Computed values

fcc V; SCAN (remark: doubtful: it includes the strain energy of another functional's geometry); E − E_bcc: 239.1 meV atom⁻¹